Calculated properties

Li and B co-doped wurtzite ZnO (4.17% and 4.17% of cation sites, respectively), stress-free, one quasi-random Zn44Li2B2O48 cell, uniform polarization reversal through the layered hexagonal structure; DFT (PBEsol) (remark: the same calculation in r2SCAN+rVV10 missed its lab check; real films switch at far lower fields); intrinsic coercive field from the path's steepest slope (forward) 22.5 MV/cm; intrinsic coercive field from the path's steepest slope (backward) 21.3 MV/cm
Ti-substituted Pca2₁ HfO2, 6.25% of cation sites, (001) film at 0% biaxial strain, one quasi-random Hf30Ti2O64 cell, uniform polarization reversal with oxygen crossing the cation planes, through Pbcm; r2SCAN+rVV10 (remark: this method missed its lab check; real films switch at far lower fields); intrinsic coercive field from the path's steepest slope (forward) 16.8 MV/cm; intrinsic coercive field from the path's steepest slope (backward) 16.8 MV/cm
polar Pca2₁ phase of Hf0.5Zr0.5O2 doped with N on 3.12% of anion sites and compensated by vacancies on 1.56% of O sites, (001) film at -2% biaxial strain, one quasi-random Hf16Zr16O61N2 cell, uniform polarization reversal through the tetragonal structure; DFT-LDA (remark: the same calculation in r2SCAN+rVV10 missed its lab check; real films switch at far lower fields); intrinsic coercive field from the path's steepest slope (forward) 11.4 MV/cm; intrinsic coercive field from the path's steepest slope (backward) 8.0 MV/cm
polar orthorhombic (Pca21) HfO2 with Be on 3.12% of the cation sites and compensating vacancies on 1.56% of the O sites, (111) film at -2% biaxial strain, one quasi-random Hf31BeO63 cell, uniform polarization reversal through the tetragonal structure; DFT (PBEsol) (remark: the same calculation in r2SCAN+rVV10 missed its lab check; the tetragonal structure is distorted; real films switch at far lower fields); intrinsic coercive field from the path's steepest slope (forward) 13.7 MV/cm; intrinsic coercive field from the path's steepest slope (backward) 14.7 MV/cm
Mg and Ti co-doped wurtzite AlN (16.7% and 16.7% of cation sites, respectively), (0001) film at +1% biaxial strain, one quasi-random Al32Mg8Ti8N48 cell, uniform polarization reversal through the layered hexagonal structure; DFT (PBEsol) (remark: the same calculation in r2SCAN+rVV10 missed its lab check; real films switch at far lower fields); intrinsic coercive field from the path's steepest slope (forward) 16.8 MV/cm; intrinsic coercive field from the path's steepest slope (backward) 16.4 MV/cm
polar orthorhombic (Pca21) Hf0.5Zr0.5O2 with Pr on 6.25% of the cation sites and compensating vacancies on 1.56% of the O sites, stress-free, one quasi-random Hf15Zr15Pr2O63 cell, uniform polarization reversal with oxygen crossing the cation planes, through Pbcm; DFT-LDA (remark: the same calculation in r2SCAN+rVV10 missed its lab check; real films switch at far lower fields); intrinsic coercive field from the path's steepest slope (forward) 17.6 MV/cm; intrinsic coercive field from the path's steepest slope (backward) 16.7 MV/cm
polar orthorhombic (Pca21) HfO2 with Gd on 12.5% of the cation sites and compensating vacancies on 3.12% of the O sites, (001) film at 0% biaxial strain, one quasi-random Hf28Gd4O62 cell, uniform polarization reversal with oxygen crossing the cation planes, through Pbcm; DFT-LDA (remark: the same calculation in r2SCAN+rVV10 missed its lab check; real films switch at far lower fields); intrinsic coercive field from the path's steepest slope (forward) 21.8 MV/cm; intrinsic coercive field from the path's steepest slope (backward) 31.0 MV/cm
Sr and Ge co-doped wurtzite AlN (12.5% and 12.5% of cation sites, respectively), stress-free, one quasi-random Al36Sr6Ge6N48 cell, uniform polarization reversal through the layered hexagonal structure; r2SCAN+rVV10 (remark: this method missed its lab check; real films switch at far lower fields); intrinsic coercive field from the path's steepest slope (forward) 41.9 MV/cm; intrinsic coercive field from the path's steepest slope (backward) 39.1 MV/cm
Zn and Zr co-doped wurtzite AlN (16.7% and 16.7% of cation sites, respectively), (0001) film at +2% biaxial strain, one quasi-random Al32Zn8Zr8N48 cell, uniform polarization reversal through the layered hexagonal structure; DFT (PBEsol) (remark: the same calculation in r2SCAN+rVV10 missed its lab check; real films switch at far lower fields); intrinsic coercive field from the path's steepest slope (forward) 17.1 MV/cm; intrinsic coercive field from the path's steepest slope (backward) 16.7 MV/cm
polar orthorhombic (Pca21) Hf0.5Zr0.5O2 with Al on 6.25% of the cation sites and Ta on 6.25% of the cation sites, (001) film at -2% biaxial strain, one quasi-random Hf14Zr14Al2Ta2O64 cell, uniform polarization reversal through the tetragonal structure; DFT (PBEsol) (remark: the same calculation in r2SCAN+rVV10 missed its lab check; the tetragonal structure is distorted; real films switch at far lower fields); intrinsic coercive field from the path's steepest slope (forward) 14.9 MV/cm; intrinsic coercive field from the path's steepest slope (backward) 17.9 MV/cm
polar orthorhombic (Pca21) ZrO2 with Lu on 6.25% of the cation sites and compensating vacancies on 1.56% of the O sites, (001) film at -2% biaxial strain, one quasi-random Zr30Lu2O63 cell, uniform polarization reversal through the tetragonal structure; r2SCAN meta-GGA (remark: the same calculation in r2SCAN+rVV10 missed its lab check; real films switch at far lower fields); intrinsic coercive field from the path's steepest slope (forward) 7.8 MV/cm; intrinsic coercive field from the path's steepest slope (backward) 6.6 MV/cm
wurtzite AlN with Mg on 16.7% of the cation sites and Zr on 16.7% of the cation sites, (0001) film at 0% biaxial strain, one quasi-random Al32Mg8Zr8N48 cell, uniform polarization reversal through the layered hexagonal structure; r2SCAN+rVV10 (remark: this method missed its lab check; real films switch at far lower fields); intrinsic coercive field from the path's steepest slope (forward) 24.0 MV/cm; intrinsic coercive field from the path's steepest slope (backward) 23.4 MV/cm